formula & symmetry & theory & result \\
\hline
Li4MoO5 & I4 & r2SCAN+U & net magnetic moment μ 0.00 μ_B/atom \\
Rh-Fe-In compound Rh$_{2}$FeIn & Fm$\bar{3}$m & r2SCAN & crystallographic density D$_{x}$ 10.46 g/cm³; energy above the convex hull of competing phases 18 meV/atom; cohesive energy 4.84 eV per atom; total density of states (TDOS) at E$_{F}$ 1.02 per eV per atom \\